DFT results

formula; symmetry; theory; nearest neighbours (Fe–Se) [Å]; nearest neighbours (V–Se) [Å]
FeVSe2; P-4m2; r²SCAN+rVV10; 2.46; 2.46